First-principles data

According to PBEsol, Ca2Zn2S3O (Pmm2) (remark: doubtful: the cell and its end members may not have kept one structure) has an energy of mixing from CaZnO2 and CaZnS2 in the Pmmn structure of 99.77 meV/atom.